At the HSE06+D3 level, rhombohedral Sc2CI2 in #166 (started as C2/m) shows a calculated energy gap of 0.7 eV.
At the PBEsol level, orthorhombic SrCdH4F8 in #22 shows a calculated energy gap of 5.7 eV.